Calculated properties

## CdAu$_4$La$_2$Ge (R$\bar{3}$m), +2.4% biaxial strain parallel to (10$\bar{1}$0), zero out-of-plane strain
PET-OMat-S (machine-learned potential) results
strain energy E$_s$: 11.85 meV per atom
mean in-plane normal stress in the tension-positive convention: 3.184 GPa